The Fe(i) defect in indium gallium zinc oxide (R3m, rhombohedral) was studied in r2SCAN with HSE06 band edges (remark: a lower state may be missing; the guest may have taken a host atom's site; an unsure finite-size correction), where its zero-phonon line (ZPL) for hole capture at q = +2 equals 2.16 eV, its Franck–Condon shift for hole capture at charge +2 equals 1.45 eV and its photoluminescence linewidth at room temperature for recombination of a valence-band hole with the defect in charge state +2 equals 0.69 eV.
The reaction O-H* + O-SiCl3* → (O)2SiCl2* + HCl (later ligand exchange; following O-H* + SiCl4 → O-SiCl3* + HCl; the grafted Si is bonded to one O of the surface) on amorphous SiO2 with an areal OH density of 4.1 groups/nm² (1.45 nm² surface cell) was studied in ωB97M-V//r2SCAN+rVV10 (remark: not checked against measurements; one patch of a glass that a learned potential made), where its reaction energy including product desorption equals 0.32 eV, its ΔE(ads. products), pre-desorption reaction energy equals 0.10 eV and its E_des of the gaseous product equals 0.22 eV.
Within r2SCAN+rVV10, a gain peak (mostly the symmetric Ge-H stretch of GeH3 bonded to Ge) in the infrared difference spectrum (after less before, reacting groups only, field normal to the surface, 20 cm-1 line width) of the step GeH4(g) + Cl* → GeH3* + HCl(g) (at a surface Ge atom next to Si) on Cl-covered Si(001)-2×1 (2.4 nm² cell) (remark: the product may have lower forms) is found to have a wave number (harmonic) of 2157 cm-1.